Calculated properties

| crystal | case | theory | remark | result |
|---|---|---|---|---|
| oxidation of the Si–C bond in Si(OSiH3)2(OH)-CH3 (a cluster model of a low-k organosilicate dielectric) by aqueous H2O2 | 3 further explicit waters, etchant at 1 mol/L, multistep oxidation | PBE0-D3(BJ)/SMD//B3LYP-D4 | this method missed its lab check; the change with temperature is unreliable | log10 of the Eyring rate constant per bond (s⁻¹) at 80 °C and 1 M etchant -12.9 |
| B–N bond cleavage in B(NH2)2–NHB(NH2)2 (cluster model of BN) by aqueous HF | 3 further explicit waters, etchant at 1 mol/L, associative path | PBE0-D3(BJ)/SMD//B3LYP-D4 | this method missed its lab check; the change with temperature is unreliable; probably overstates the barrier, as another protonated group would leave first | log10 of the Eyring rate constant per bond (s⁻¹) at 80 °C and 1 M etchant 5.5 |
| aqueous Ge–Si hydrolysis (cluster: GeH(SiH3)(OH)-SiH3, model for: SiGe, reagent: H2O, assisting species: NH3) | 3 further explicit waters, etchant at 1 mol/L, associative path | r²SCAN-D4/SMD//B3LYP-D4 | this method missed its lab check; the change with temperature is unreliable; ωB97M-V's barriers for Ge and SiGe are far above those from measured etch rates | log10 of the Eyring rate constant per bond (s⁻¹) at 80 °C and 1 M etchant -6.4 |
| aqueous cleavage of the Si-O bond of Si(OH)3-OAs(OH)2 (a cluster model of arsenic-doped oxide) by two HF | 3 further explicit waters, etchant at 1 mol/L, its parts already together, associative path | ωB97M-V/C-PCM//B3LYP-D4 | this method missed its lab check; the change with temperature is unreliable | common logarithm of the transition-state theory (TST) rate per bond per second with 1 molar pre-associated etchant at 80 °C 3.3 |
| Si–C bond cleavage by HF in the low-k organosilicate cluster model Si(OH)3-CH3 in aqueous solution | 4 further explicit waters, etchant at 1 mol/L, associative path | DLPNO-CCSD(T)/CBS//B3LYP-D4 plus ωB97M-V/SMD solvation | this method missed its lab check; the change with temperature is unreliable | log10 of the Eyring rate constant per bond (s⁻¹) at 80 °C and 1 M etchant -14.9 |
| breaking of the Si-O bond in a cluster model of SiO2, Si(OH)2F-OSiH3, on reaction with H3PO4 in the aqueous phase | 2 further explicit waters, etchant at 1 mol/L, associative path | ωB97M-V/C-PCM//B3LYP-D4 | this method missed its lab check; the change with temperature is unreliable | log10 of the Eyring rate constant per bond (s⁻¹) at 80 °C and 1 M etchant 3.1; log10 of the Eyring rate constant per bond (s⁻¹) at 160 °C and 1 M etchant 3.0 |
| Si-N cleavage reaction in silicon nitride wet etching by aqueous H2PO4⁻ (model cluster Si(NH2)2(OH)-N(SiH3)2) | 3 further explicit waters, etchant at 1 mol/L, associative path | LC-ωPBE-D3(BJ)/SMD//B3LYP-D4 | this method missed its lab check; the change with temperature is unreliable; ωB97M-V's Si-N barriers are far below those from measured etch rates | log10 of the Eyring rate constant per bond (s⁻¹) at 80 °C and 1 M etchant 7.0; log10 of the Eyring rate constant per bond (s⁻¹) at 160 °C and 1 M etchant 6.1 |
| water-induced Si–Cl bond scission in the Si(SiH3)3–Cl cluster model of post-halogen-etch Si in aqueous media | 2 further explicit waters, in pure water, associative path | PBE0-D3(BJ)/SMD//B3LYP-D4 | this method missed its lab check; the change with temperature is unreliable | log10 of the per-bond transition state theory rate in s⁻¹ at 80 °C in pure H2O 6.7; log10 of the per-bond transition state theory rate in s⁻¹ at 160 °C in pure H2O 6.2 |
| the aqueous cleavage of the Si-N bond of Si(NH2)2(OH)-NHSiH3 (a cluster model of silicon nitride) by acid hydrolysis with H3O⁺ | 6 further explicit waters, etchant at 1 mol/L, associative path | LC-ωPBE-D3(BJ)/SMD//B3LYP-D4 | this method missed its lab check; the change with temperature is unreliable; probably overstates the barrier, as another protonated group would leave first; ωB97M-V's Si-N barriers are far below those from measured etch rates | log10 of the Eyring rate constant per bond (s⁻¹) at 80 °C and 1 M etchant 3.7; log10 of the Eyring rate constant per bond (s⁻¹) at 160 °C and 1 M etchant 5.3 |
| H3O⁺-promoted acid hydrolysis of the Si–N bond at the SiF2-NH unit of the silicon nitride model ring SiF2NH(SiH2NH) in water | 3 further explicit waters, etchant at 1 mol/L, direct path with no adduct | PBE0-D3(BJ)/SMD//B3LYP-D4 | this method missed its lab check; the change with temperature is unreliable; rough, as its top isn't a saddle; ωB97M-V's Si-N barriers are far below those from measured etch rates | log10 of the Eyring rate constant per bond (s⁻¹) at 80 °C and 1 M etchant 5.5; log10 of the Eyring rate constant per bond (s⁻¹) at 160 °C and 1 M etchant 5.4 |
| the aqueous cleavage of the Si-O bond of Si(OH)3-OAl(OH)3⁻ (a cluster model of a silicate of Al) by HF with H3O⁺ | 3 further explicit waters, etchant at 1 mol/L, its parts already together, associative path | PBE0-D3(BJ)/SMD//B3LYP-D4 | this method missed its lab check; the change with temperature is unreliable; the metal has fewer neighbors than in many solids, so may react far more easily than its film; the metal may hold too few waters; forms with a further bridge, which can be much lower, were left out | common logarithm of the transition-state theory (TST) rate per bond per second with 1 molar pre-associated etchant at 80 °C 5.6 |
| aqueous cleavage of the Si-O bond of Si(OH)3-OAl(OH)3⁻ (a cluster model of a silicate of Al) by water (helped by H3PO4) | 3 further explicit waters, etchant at 1 mol/L, associative path | LC-ωPBE-D3(BJ)/SMD//B3LYP-D4 | this method missed its lab check; the metal has fewer neighbors than in many solids, so may react far more easily than its film; the metal may hold too few waters; forms with a further bridge, which can be much lower, were left out | log10 of the Eyring rate constant per bond (s⁻¹) at 25 °C and 1 M etchant 0.3 |
| Sc-O bond breaking by OH⁻(aq) in Sc2O3 modeled as a Sc(OH)F(H2O)-OSc(OH)2(H2O) cluster | 3 further explicit waters, etchant at 1 mol/L, hydrolysis | LC-ωPBE-D3(BJ)/SMD//B3LYP-D4 | this method missed its lab check; the change with temperature is unreliable; the metal has fewer neighbors than in many solids, so may react far more easily than its film; the metal may hold too few waters; ωB97M-V's barriers on metals are below measured ones; forms with a further bridge, which can be much lower, were left out | log10 of the Eyring rate constant per bond (s⁻¹) at 80 °C and 1 M etchant 8.1 |
| breaking of the Mo-O bond in a cluster model of MoO3, MoO2(OH)-OMoO2OH, on reaction with HF in the aqueous phase | no further explicit waters, etchant at 1 mol/L, a path on which the metal first binds the new group | LC-ωPBE-D3(BJ)/SMD//B3LYP-D4 | this method missed its lab check; the change with temperature is unreliable; the metal has fewer neighbors than in many solids, so may react far more easily than its film; the metal may hold too few waters; ωB97M-V's barriers on metals are below measured ones; forms with a further bridge, which can be much lower, were left out | log10 of the Eyring rate constant per bond (s⁻¹) at 80 °C and 1 M etchant 5.6 |
| water-induced splitting of the Si–N linkage of Si(NH2)2(OH)-NHSiH3 (a molecular model of silicon nitride) in aqueous media | no further explicit waters, etchant at 1 mol/L, associative path | ωB97M-V/C-PCM//B3LYP-D4 | this method missed its lab check; the change with temperature is unreliable; probably overstates the barrier, as another protonated group would leave first; ωB97M-V's Si-N barriers are far below those from measured etch rates | log10 of the per-bond transition state theory rate in s⁻¹ at 80 °C in pure H2O -3.8; log10 of the per-bond transition state theory rate in s⁻¹ at 160 °C in pure H2O -1.5 |
| the aqueous oxidation of the Si-H bond of SiH(GeH3)2-H (a cluster model of SiGe) by ClO⁻ | 3 further explicit waters, etchant at 1 mol/L, multistep oxidation | r²SCAN-D4/SMD//B3LYP-D4 | this method missed its lab check; the change with temperature is unreliable; only the oxidant's O transfer was searched, and its Cl transfer may be much faster | log10 of the Eyring rate constant per bond (s⁻¹) at 80 °C and 1 M etchant 4.6 |
| Ge–Si oxidation reaction between ClO⁻ and the Ge(SiH3)2(OH)–SiH3 molecular cluster model of SiGe in aqueous solution | 3 further explicit waters, etchant at 1 mol/L, multistep oxidation | ωB97M-V/C-PCM//B3LYP-D4 | this method missed its lab check; the change with temperature is unreliable; only the oxidant's O transfer was searched, and its Cl transfer may be much faster; ωB97M-V's barriers for Ge and SiGe are far above those from measured etch rates | log10 of the Eyring rate constant per bond (s⁻¹) at 80 °C and 1 M etchant 6.2 |
| Si–Cl bond scission by OH⁻(aq) in the Si(SiH3)3–Cl cluster representing a halogen-etched Si surface | no further explicit waters, etchant at 1 mol/L, direct path with no adduct | r²SCAN-D4/SMD//B3LYP-D4 | this method missed its lab check; the change with temperature is unreliable; rough, as its top isn't a saddle; with so few waters the barrier may be far off | log10 of the Eyring rate constant per bond (s⁻¹) at 80 °C and 1 M etchant 9.4 |
| aqueous cleavage of the Si-Si bond of SiH(OSiH3)2-SiH3 (a cluster model of silicon's native oxide) by HF2⁻ with NH4⁺ | 3 further explicit waters, etchant at 1 mol/L, its parts already together, associative path | PBE0-D3(BJ)/SMD//B3LYP-D4 | this method missed its lab check; the change with temperature is unreliable; B3LYP-D4 and ωB97M-V disagree, so the saddle may be misplaced | common logarithm of the transition-state theory (TST) rate per bond per second with 1 molar pre-associated etchant at 80 °C -0.3 |
| the aqueous cleavage of the Y-O bond of Y(OH)2(H2O)-OSi(OH)3 (a cluster model of a silicate of Y) by OH⁻ | 3 further explicit waters, etchant at 1 mol/L, hydrolysis | ωB97M-V/C-PCM//B3LYP-D4 | this method missed its lab check; the change with temperature is unreliable; the metal has fewer neighbors than in many solids, so may react far more easily than its film; the metal may hold too few waters; ωB97M-V's barriers on metals are below measured ones; forms with a further bridge, which can be much lower, were left out | log10 of the Eyring rate constant per bond (s⁻¹) at 80 °C and 1 M etchant 6.2 |
| breaking of the Si-Ge bond in a cluster model of SiGe, Si(GeH3)(OH)2-GeH3, on reaction with HF in the aqueous phase | 1 further explicit water, etchant at 1 mol/L, associative path | PBE0-D3(BJ)/SMD//B3LYP-D4 | this method missed its lab check; the change with temperature is unreliable; ωB97M-V's barriers for Ge and SiGe are far above those from measured etch rates | log10 of the Eyring rate constant per bond (s⁻¹) at 80 °C and 1 M etchant -0.8 |
| aqueous cleavage of the Si-H bond of Si(CH3)3-H (a cluster model of hydrogen-rich SiC or SiCO) by water | 3 further explicit waters, in pure water, direct path with no adduct | PBE0-D3(BJ)/SMD//B3LYP-D4 | this method missed its lab check; the change with temperature is unreliable | log10 of the per-bond transition state theory rate in s⁻¹ at 80 °C in pure H2O -11.9; log10 of the per-bond transition state theory rate in s⁻¹ at 160 °C in pure H2O -8.4 |
| Si(OSiH3)(SiH3)2-H cluster (model of silicon's native oxide) with its Si-H bond oxidized by H2SO5 in water | 3 further explicit waters, etchant at 1 mol/L, its parts already together, one-step oxidation | PBE0-D3(BJ)/SMD//B3LYP-D4 | this method missed its lab check; the change with temperature is unreliable; another saddle is lower in this method | common logarithm of the transition-state theory (TST) rate per bond per second with 1 molar pre-associated etchant at 80 °C -6.4; common logarithm of the transition-state theory (TST) rate per bond per second with 1 molar pre-associated etchant at 130 °C -5.1 |
| aqueous-phase oxidation of SiHF-Si at its Si-Si bond (edge site, H-passivated Si10 cluster, (100) model) by H2O2 with HCl | 3 further explicit waters, etchant at 1 mol/L, its parts already together, one-step oxidation | PBE0-D3(BJ)/SMD//B3LYP-D4 | this method missed its lab check; the change with temperature is unreliable | common logarithm of the transition-state theory (TST) rate per bond per second with 1 molar pre-associated etchant at 80 °C -1.1 |